DFT results

iron vanadium oxide (FeVO3) in No. 161, under biaxial strain of +1.5% in the (0001) plane by r2SCAN -> relative change in the (0001) interplanar spacing -1.492 %
Ti4HfCN4 in No. 160, under biaxial strain of -0.75% in the (0001) plane by PBEsol -> relative change in the (0001) interplanar spacing 0.539 %
GeSi9 in No. 160, under biaxial strain of -2.25% in the (0001) plane by PBE -> relative change in the (0001) interplanar spacing 0.950 %
AlGa3B4N4P4 in No. 187, under biaxial strain of +2% in the (0001) plane by PBE+D3(BJ) -> relative change in the (0001) interplanar spacing -0.083 %
PbNb2O6 in R3, -1% biaxial strain in the (0001) plane by PBE -> relative change in the (0001) interplanar spacing 0.168 %
scandium aluminum gallium nitride (ScAlGa2N4) in No. 160, under biaxial strain of +0.8% in the (0001) plane by PBE -> relative change in the (0001) interplanar spacing -0.261 %
Pt4S3Se5 in No. 156, under biaxial strain of -2.4% in the (0001) plane by PBE+D3(BJ) -> relative change in the (0001) interplanar spacing 4.065 %
LaYO3 (lanthanum yttrium oxide) in No. 156, under biaxial strain of -1.2% in the (0001) plane by PBE -> relative change in the (0001) interplanar spacing 1.340 %
tin silicide (SnSi2) in No. 156, under biaxial strain of -3.6% in the (0001) plane by PBE -> relative change in the (0001) interplanar spacing 2.338 %
Cd6S3SeTe2 in P3m1, +4.5% biaxial strain in the (0001) plane by PBE -> relative change in the (0001) interplanar spacing -3.780 %
In6GaAs7 in R3m, -0.5% biaxial strain in the (0001) plane by PBE -> relative change in the (0001) interplanar spacing 0.282 %
Sn2Ge3 in R-3m, +0.8% biaxial strain in the (0001) plane by PBE -> relative change in the (0001) interplanar spacing -0.344 %
MoVTe4 in P-6m2, -1.5% biaxial strain in the (0001) plane by rev-vdW-DF2 -> relative change in the (0001) interplanar spacing 1.236 %
lithium magnesium manganese oxide (Li2MgMn3O8) in No. 166, under biaxial strain of -2.4% in the (0001) plane by PBE -> relative change in the (0001) interplanar spacing 1.328 %
Sc3Al2N5 in R-3m, +1.6% biaxial strain in the (0001) plane by PBE -> relative change in the (0001) interplanar spacing -0.581 %
Al2NP in No. 156, under biaxial strain of +2% in the (0001) plane by r2SCAN -> relative change in the (0001) interplanar spacing -0.968 %
titanium chromium oxide (TiCrO3) in No. 155, under biaxial strain of +2% in the (0001) plane by PBE -> relative change in the (0001) interplanar spacing -1.934 %
CdZn3S2Se2 in No. 156, under biaxial strain of -3.6% in the (0001) plane by PBE -> relative change in the (0001) interplanar spacing 2.302 %
hafnium molybdenum nitride (HfMoN2) in No. 187, under biaxial strain of +1% in the (0001) plane by PBE -> relative change in the (0001) interplanar spacing -0.827 %
K3S2O in P3, +1.6% biaxial strain in the (0001) plane by PBE -> relative change in the (0001) interplanar spacing -1.123 %
titanium tin sulfide (TiSnS4) in No. 164, under biaxial strain of +1.6% in the (0001) plane by PBE+D3(BJ) -> relative change in the (0001) interplanar spacing -1.061 %
Mg2Zn3O5 in R3m, -0.8% biaxial strain in the (0001) plane by PBE -> relative change in the (0001) interplanar spacing 0.566 %
SnGe9Si2 in No. 156, under biaxial strain of +2.4% in the (0001) plane by PBEsol -> relative change in the (0001) interplanar spacing -0.744 %
mu-phase Ta7Fe6, under biaxial strain of +1.6% in the (0001) plane by PBEsol -> relative change in the (0001) interplanar spacing -1.752 %